Simulation summary

Formula	Symmetry	Theory	Result
WNi2Cu	P4/mmm	DFT-r2SCAN	n(W 5d) per atom summed over filled states 5.1; W 5d-band center vs. EF (occupied states) -3.29 eV; n(Ni 3d) per atom summed over filled states 8.8; Ni 3d-band center vs. EF (occupied states) -2.06 eV; n(Cu 3d) per atom summed over filled states 9.8; Cu 3d-band center vs. EF (occupied states) -2.76 eV
La2YZnS5	Cmc21	DFT-r2SCAN	n(La 5d) per atom summed over filled states 1.8; n(La 4f) per atom summed over filled states 0.2; La 4f-band center vs. EF (occupied states) -3.30 eV; n(Y 4d) per atom summed over filled states 1.9; n(Zn 3d) per atom summed over filled states 10; Zn 3d-band center vs. EF (occupied states) -8.81 eV
Sc2HfIr5B2	P4/mbm	DFT-r2SCAN	n(B 2p) per atom summed over filled states 2.6; B 2p-band center vs. EF (occupied states) -5.43 eV
CsLaTiS4	P212121	r²SCAN+rVV10	n(S 3p) per atom summed over filled states 4.7; centroid of the occupied S 3p PDOS (E_VBM = 0) -1.43 eV
NaZn(OH)3·3H2O	P-1	r²SCAN+rVV10	n(Zn 3d) per atom summed over filled states 9.9; centroid of the occupied Zn 3d PDOS (E_VBM = 0) -3.61 eV; n(O 2p) per atom summed over filled states 5.1; centroid of the occupied O 2p PDOS (E_VBM = 0) -2.88 eV; n(H 1s) per atom summed over filled states 0.3; centroid of the occupied H 1s PDOS (E_VBM = 0) -6.16 eV
Ba3In2O5F2	I4/mmm	DFT-r2SCAN	n(Ba 5p) per atom summed over filled states 5.9; centroid of the occupied Ba 5p PDOS (E_VBM = 0) -11.35 eV; n(In 5s) per atom summed over filled states 0.5; centroid of the occupied In 5s PDOS (E_VBM = 0) -5.30 eV; n(In 5p) per atom summed over filled states 0.7; centroid of the occupied In 5p PDOS (E_VBM = 0) -3.25 eV
La3Co2Sn3	C2/m	DFT-r2SCAN	n(La 5d) per atom summed over filled states 2.2; La 5d-band center vs. EF (occupied states) -2.41 eV; n(La 4f) per atom summed over filled states 0.2; La 4f-band center vs. EF (occupied states) -1.46 eV; n(Co 3d) per atom summed over filled states 8.0; Co 3d-band center vs. EF (occupied states) -1.74 eV
V2Ni3Pt	Pmm2	DFT-r2SCAN	n(V 3d) per atom summed over filled states 3.9; V 3d-band center vs. EF (occupied states) -2.20 eV; n(Ni 3d) per atom summed over filled states 8.8; Ni 3d-band center vs. EF (occupied states) -2.11 eV; n(Pt 5d) per atom summed over filled states 8.9; Pt 5d-band center vs. EF (occupied states) -4.33 eV
Hg(PF6)Br	P1	r²SCAN+rVV10	n(Hg 5d) per atom summed over filled states 9.9; centroid of the occupied Hg 5d PDOS (E_VBM = 0) -4.92 eV; n(P 3p) per atom summed over filled states 0.8; centroid of the occupied P 3p PDOS (E_VBM = 0) -6.84 eV; n(Br 4p) per atom summed over filled states 5.3; centroid of the occupied Br 4p PDOS (E_VBM = 0) -0.99 eV
Mn2Pd8Te	C2/m	DFT-r2SCAN	n(Mn 3d) per atom summed over filled states 5.4; Mn 3d-band center vs. EF (occupied states) -3.18 eV; n(Pd 4d) per atom summed over filled states 9.4; Pd 4d-band center vs. EF (occupied states) -2.76 eV; n(Te 5s) per atom summed over filled states 1.7; Te 5s-band center vs. EF (occupied states) -12.51 eV
Ca4Ag2Sn	R-3m	DFT-r2SCAN	n(Ag 4d) per atom summed over filled states 9.9; Ag 4d-band center vs. EF (occupied states) -5.11 eV; n(Sn 5s) per atom summed over filled states 1.7; Sn 5s-band center vs. EF (occupied states) -7.26 eV; n(Sn 5p) per atom summed over filled states 4.2; Sn 5p-band center vs. EF (occupied states) -1.85 eV
NbPdAl	Cmcm	DFT-r2SCAN	n(Nb 4d) per atom summed over filled states 4.3; Nb 4d-band center vs. EF (occupied states) -2.29 eV; n(Pd 4d) per atom summed over filled states 9.2; Pd 4d-band center vs. EF (occupied states) -3.95 eV; n(Al 3p) per atom summed over filled states 2.2; Al 3p-band center vs. EF (occupied states) -3.57 eV
Mg2Rh3Sn2	R-3m	DFT-r2SCAN	n(Rh 4d) per atom summed over filled states 8.6; Rh 4d-band center vs. EF (occupied states) -2.38 eV; n(Sn 5s) per atom summed over filled states 1.4; Sn 5s-band center vs. EF (occupied states) -8.12 eV; n(Sn 5p) per atom summed over filled states 2.8; Sn 5p-band center vs. EF (occupied states) -3.62 eV
GaRhF6	C2/m	r²SCAN+rVV10	n(Ga 4s) per atom summed over filled states 0.4; centroid of the occupied Ga 4s PDOS (E_VBM = 0) -7.82 eV; n(Ga 4p) per atom summed over filled states 0.5; centroid of the occupied Ga 4p PDOS (E_VBM = 0) -5.91 eV; n(Rh 4d) per atom summed over filled states 7.0; centroid of the occupied Rh 4d PDOS (E_VBM = 0) -1.87 eV
Ti(TeO3)2	P21/c	DFT-r2SCAN	n(Ti 3d) per atom summed over filled states 1.9; centroid of the occupied Ti 3d PDOS (E_VBM = 0) -3.30 eV; n(Te 5s) per atom summed over filled states 1.3; centroid of the occupied Te 5s PDOS (E_VBM = 0) -7.67 eV; n(Te 5p) per atom summed over filled states 1.9; centroid of the occupied Te 5p PDOS (E_VBM = 0) -3.93 eV
V3Rh5Pd	P63/mcm	DFT-r2SCAN	n(V 3d) per atom summed over filled states 3.7; V 3d-band center vs. EF (occupied states) -2.54 eV; n(Rh 4d) per atom summed over filled states 8.3; Rh 4d-band center vs. EF (occupied states) -3.30 eV; n(Pd 4d) per atom summed over filled states 9.2; Pd 4d-band center vs. EF (occupied states) -3.67 eV
low albite (NaAlSi3O8)	-	DFT-r2SCAN	n(Al 3p) per atom summed over filled states 0.7; centroid of the occupied Al 3p PDOS (E_VBM = 0) -3.36 eV; n(Si 3p) per atom summed over filled states 0.9; centroid of the occupied Si 3p PDOS (E_VBM = 0) -4.47 eV; n(O 2p) per atom summed over filled states 5.2; centroid of the occupied O 2p PDOS (E_VBM = 0) -2.60 eV
CsCl-type LaCd	Pm-3m	DFT-r2SCAN	n(La 5d) per atom summed over filled states 2.6; La 5d-band center vs. EF (occupied states) -1.38 eV; n(La 4f) per atom summed over filled states 0.1; La 4f-band center vs. EF (occupied states) -0.87 eV; n(Cd 4d) per atom summed over filled states 9.9; Cd 4d-band center vs. EF (occupied states) -8.90 eV
AlMo4Se8	F-43m	DFT-r2SCAN	n(Al 3p) per atom summed over filled states 1.7; n(Mo 4d) per atom summed over filled states 5.2; centroid of the occupied Mo 4d PDOS (E_VBM = 0) -2.49 eV; n(Se 4p) per atom summed over filled states 4.4; centroid of the occupied Se 4p PDOS (E_VBM = 0) -3.40 eV
Mg2Sn9O13	C2/m	DFT-r2SCAN	n(Sn 5s) per atom summed over filled states 1.2; Sn 5s-band center vs. EF (occupied states) -6.47 eV; n(Sn 5p) per atom summed over filled states 1.3; Sn 5p-band center vs. EF (occupied states) -4.57 eV; n(O 2p) per atom summed over filled states 5.1; O 2p-band center vs. EF (occupied states) -4.62 eV
Ti3Co4Sn	P4/mmm	DFT-r2SCAN	n(Ti 3d) per atom summed over filled states 2.9; Ti 3d-band center vs. EF (occupied states) -2.39 eV; n(Co 3d) per atom summed over filled states 7.8; Co 3d-band center vs. EF (occupied states) -2.52 eV; n(Sn 5s) per atom summed over filled states 1.4; Sn 5s-band center vs. EF (occupied states) -8.96 eV
Ce2Te4O11	C2/c	r²SCAN+U	n(Te 5p) per atom summed over filled states 1.9; centroid of the occupied Te 5p PDOS (E_VBM = 0) -6.39 eV; n(O 2p) per atom summed over filled states 4.9; centroid of the occupied O 2p PDOS (E_VBM = 0) -4.68 eV
Au8AlGe2	Immm	DFT-r2SCAN	n(Au 5d) per atom summed over filled states 9.7; Au 5d-band center vs. EF (occupied states) -4.95 eV; n(Al 3p) per atom summed over filled states 2.4; Al 3p-band center vs. EF (occupied states) -4.74 eV; n(Ge 4s) per atom summed over filled states 1.7; Ge 4s-band center vs. EF (occupied states) -8.64 eV
C12H12BN8Tl	P-1	r²SCAN+rVV10	n(Tl 6s) per atom summed over filled states 1.9; centroid of the occupied Tl 6s PDOS (E_VBM = 0) -2.60 eV; n(Tl 6p) per atom summed over filled states 0.7; centroid of the occupied Tl 6p PDOS (E_VBM = 0) -1.79 eV; n(B 2p) per atom summed over filled states 1.5; centroid of the occupied B 2p PDOS (E_VBM = 0) -6.75 eV